Simulation summary

Calculations on a surface Ni atom (bonded to 4 Si, and to 2 C of the adsorbate; 0.3 Å above the adsorbate-free surface's top heavy atom) beside intact adsorbed pyrrole on bare, unpassivated NiSi(010) (space group No. 62, Pnma setting, b shortest) (coverage 0.89 per nm²) with PBEsol ΔSCF on r²SCAN+rVV10 geometries (remark: its lab check passed, but had no case like this; the thin slab distorts; the surface is metastable, as it has a lower form) yield an EB(Ni 2p3/2) − EB(substrate Ni 2p3/2) of -0.46 eV.